Computed values

r2SCAN predicts that an In atom (bonded to 6 O; to 5 O without the defect; 2.61 Å from the defect) at interstitial H (charge +1; as a hydroxyl; nearest metals In at 2.5 Å, Zn at 2.6 Å, In at 2.6 Å, Zn at 2.7 Å and Ga at 2.9 Å) in low-density a-InGaZnO₄ (ρ = 5.53 g/cm³) (remark: not checked against measurements; a learned potential made the glass; includes a lasting rearrangement of the glass; without the cell's charged background, about 0.2 eV higher per unit of positive charge; with the core hole its sign may differ) has a ΔEB(In 1s, initial state) with respect to the pristine-film In average of 0.33 eV and an initial-state In 1s core-level binding energy shift relative to the same atom in the defect-free structure of 0.12 eV.